Calculated properties

TaNb2MoCo2 (Fmm2)
functional: r2SCAN meta-GGA
quadrupole coupling size (Nb): 46.8 MHz
highest NQR line (Nb): 7.50 MHz
field gradient Vzz (Mo): -1.24 ×10²¹ V/m²
field gradient's asymmetry (Mo): 0.80
quadrupole coupling size (Mo): 0.657 MHz
highest NQR line (Mo): 0.180 MHz

Ca2LaNbO6 (P21/c)
functional: r²SCAN shifted to the HSE06 gap
refractive index at long wavelengths: 2.03
electronic permittivity: 4.12
refractive index at 589 nm: 2.08
birefringence at long wavelengths: 0.037
birefringence at 589 nm: 0.040
Abbe number: 31